Computed values

crystal	case	method	remark	segregation energy from a substitutional site in bulk Mo (negative if bound) (most stable site) [eV]
Re at the Σ5 (310)[001] symmetric tilt grain boundary in bcc Mo	one solute atom per 0.78 nm²	DFT (r2SCAN)	this method missed its lab check	-0.16